skutterudite TbRu₄P₁₂ by r2SCAN => density 5.95 g/cm³, energy above competing phases 42 meV/atom, states at Fermi level 0.24 per eV per atom
Zr3Zn3C (Fd-3m) by r2SCAN => net moment 0.00 μB/atom
scandium hafnium oxide (ScHf₃O) (Pm-3m) by r2SCAN => volume 18.4 Å³/atom
silver magnesium gallium telluride (AgMgGaTe₃) (I-42d) by r2SCAN => density 5.11 g/cm³, energy above competing phases 14 meV/atom, cohesive energy 2.93 eV/atom
Zr₂CO (R-3m) by r2SCAN => energy of formation -1.97 eV/atom
beryllium cobalt oxide (Be₃₁CoO₃₂) (Fmm2) by r2SCAN0 => density 3.09 g/cm³, energy above competing phases 36 meV/atom
kesterite-type CuZn₂InS₄ by r2SCAN => density 4.46 g/cm³, energy above competing phases 4 meV/atom, cohesive energy 3.44 eV/atom
titanium tin oxide (TiSnO₄) (Pmn2₁) by HSE06 => calculated band gap 3.49 eV
Al4GeS4 (F-43m) by r2SCAN => density 2.05 g/cm³, energy above competing phases 79 meV/atom, cohesive energy 4.23 eV/atom
FeCo₆Al₅ intermetallic (Cmmm), (010) facet by RPBE => adsorption energy of H by RPBE -0.44 eV
bismuth beryllium selenide (BiBe₂₆Se₂₇) (F-43m) by HSEsol => volume 17.3 Å³/atom
Sc2Fe3Ru (P63/mmc) by r2SCAN+rVV10 => volume 15.0 Å³/atom
CaCu4P2 (P42/mnm), interstitial He by r2SCAN (remark: in a cell of 28 atoms) => binding energy of one added He atom -2.15 eV, volume that one added He atom takes up 7.1 Å³
niobium nickel selenide (Nb₂NiSe₄) (P-3m1) by r2SCAN+rVV10 => energy of formation -0.83 eV/atom
HfMo intermetallic (Pm-3m) by r2SCAN+rVV10 => net moment 0.00 μB/atom
ordered CdGeSb₀.₅P₁.₅ (C2) by G₀W₀@r2SCAN (with r2SCAN's spin-orbit coupling added) => calculated least direct gap by G0W0 with spin-orbit coupling 1.03 eV, calculated excess of the least direct gap over the band gap by G0W0 with spin-orbit coupling 0.00 eV
murdochite-type Ni₆MnO₈ by HSE06 => calculated least direct gap 3.67 eV
TiGeO₄ (Cmmm), ion: Cu, by: interstitial, directions: 1 by a learned potential (on structures that it relaxed and DFT didn't) => migration barrier for interstitial Cu along the easiest path, by a learned potential 0.193 eV
geikielite (magnesium titanate) (R-3), neutral O vacancy by r2SCAN => change of the net moment by a vacancy 0.00 μB
Y6In2O (Fm-3m) by r2SCAN+rVV10 => shear modulus 37 GPa, Young's modulus 94 GPa
Cu3Te2Se (Imm2) by r2SCAN+rVV10 => volume 22.8 Å³/atom
potassium cadmium oxide (K₆CdO₄) (P6₃mc) by r2SCAN+rVV10 => net moment 0.00 μB/atom
AgBiW₂O₈ (silver bismuth tungstate) (C2/m) by r2SCAN+rVV10 => electrons' distance to the next band at their edge 0.17 eV, holes' least distance to the next band, among the states near their edge 0.02 eV, hole mass in the lightest direction 2.95 mₑ, hole mass in the heaviest direction 7.25 mₑ, distance from the holes' edge to the other spin's 0.00 eV, holes' distance to the next band at their edge 0.26 eV
chromium aluminum carbide (Cr₃AlC₂) (P-6m2), neutral Al vacancy by r2SCAN with the RPA's correction => energy of a vacancy of Al with the RPA's correction 3.00 eV
tantalum cobalt carbide (Ta₄CoC₂) (Cmcm) by r2SCAN => volume 13.2 Å³/atom
YPS₄ (yttrium thiophosphate) (P-1) by rev-vdW-DF2 => density 2.93 g/cm³, energy above competing phases 13 meV/atom
yttrium zirconium titanium nitride (Y₇Zr₈TiN₁₆) (P-1) by r2SCAN => shear modulus 155 GPa, Young's modulus 374 GPa
Ca₃ZnNi₄(SO₄)₈ (C2/m) by r2SCAN+U => density 3.48 g/cm³, energy above competing phases 21 meV/atom
titanium vanadium gallium nitride (Ti₃VGa₂N₂) (P3m1) by r2SCAN => net moment 0.00 μB/atom
cobalt gallium fluoride (CoGa₂F₉) (C2/m) by r2SCAN => volume 13.5 Å³/atom
AuGeTe (Pmn2₁) by r2SCAN+rVV10 => bulk modulus 38 GPa
LaPdCuGa₂ intermetallic (P4/nmm) by r2SCAN => density 7.81 g/cm³, energy above competing phases 17 meV/atom, cohesive energy 4.19 eV/atom, states at Fermi level 0.66 per eV per atom